Simulation summary

formula  symmetry  case  method  remark  result
BP  F-43m  manganese on the boron sublattice at the B-core 30° Shockley partial dislocation, Burgers vector 1/6⟨112⟩, line along ⟨110⟩, glide plane (111), core structure: glide set, with its core atoms paired along the line, one defect per 12.8 Å of line  r2SCAN  -  distance between manganese and its closest atom in the bulk, charge -1 2.21 Å; Löwdin charge of Mn in the bulk, charge state -1 0.88 e; m_Hirshfeld(Mn) in the bulk, q = -1 3.72 Bohr magnetons
Si  Fd-3m  Mn substituting for Si at the Lomer dislocation, Burgers vector 1/2⟨110⟩, line along ⟨110⟩, glide plane (001), core structure: 5/7 ring, one defect per 15.4 Å of line  r2SCAN  the crystal between the cell's cores is strongly sheared  shortest interatomic distance to Mn at the core in charge state -1 2.53 Å; Löwdin Q(Mn), core site, charge state -1 0.98 e; local magnetic moment of Mn at the dislocation core, charge state -1 (Hirshfeld partitioning) 4.15 Bohr magnetons; lowest-energy site to core center distance (q = -1) 2.9 Å; percentage excess in Voronoi volume, in the pristine core, at its preferred site in charge state -1 20.7 %